CuInZrSe2S (Cmcm) was studied in DFT (r2SCAN), where its hole eff. mass (b direction) equals 0.18 m₀, its hole effective mass along the c axis equals 0.32 m₀ and its m_h* (∥ a) equals 0.63 m₀.
magnesium metasilicate post-perovskite (Cmcm, orthorhombic) was studied in DFT (r2SCAN), where its zz component of the Mg electric-field-gradient tensor in its principal axis system equals 0.99 ×10²¹ V/m², its EFG asymmetry parameter η at the Mg site equals 0.47, its magnitude of e²qQ/h at the Mg site equals 4.78 MHz, its highest-frequency Mg NQR line equals 1.38 MHz, its zz component of the Si electric-field-gradient tensor in its principal axis system equals 0.80 ×10²¹ V/m² and its EFG asymmetry parameter η at the Si site equals 0.09.